Computed values

According to HISS, chlorine substituting for oxygen in amorphous InGaZnO4 (where the host O had one 1.92 Å bond to Ga and three bonds to Zn of 1.94, 1.99 and 2.06 Å) (remark: a learned potential made the glass; not checked against measurements; one site in one model) has a Fermi level, counted upwards from the conduction band minimum, at which the ion takes two electrons and parts into a neutral O vacancy and a distant ion (charge +1) of 0.74 eV.
At the HISS level, Cl_O in amorphous In-Ga oxide (In:Ga = 1:5) (on a threefold-coordinated O site with Ga (1.87, 1.89 Å) and In (2.13 Å) neighbors in the pristine host) (remark: a learned potential made the glass; not checked against measurements; one site in one model; includes a lasting rearrangement of the glass) shows a Fermi level, counted upwards from the conduction band minimum, at which the ion takes two electrons and parts into a neutral O vacancy and a distant ion (charge +1) of 0.03 eV.
At the DD-PBE0 level, Cl_O in amorphous Ga-Zn oxide (Ga:Zn = 2:1) (on a threefold-coordinated O site with Ga (1.82, 1.84 Å) and Zn (1.95 Å) neighbors in the pristine host) (remark: a learned potential made the glass; not checked against measurements; one site in one model) shows a Fermi level, counted upwards from the conduction band minimum, at which the ion takes two electrons and parts into a neutral O vacancy and a distant ion (charge +1) of -0.55 eV.
At the HSE06 (relaxed in HSE06) level, F on O's site in amorphous In-Ga-Zn oxide (In:Ga:Zn = 1:3:6) (at an O site originally bonded to Zn at 1.97 Å, Zn at 1.97 Å, Zn at 1.98 Å, Zn at 2.07 Å) (remark: a learned potential made the glass; not checked against measurements; one site in one model) shows a Fermi level, counted upwards from the conduction band minimum, at which the ion takes two electrons and parts into a neutral O vacancy and a distant ion (charge +1) of 0.50 eV.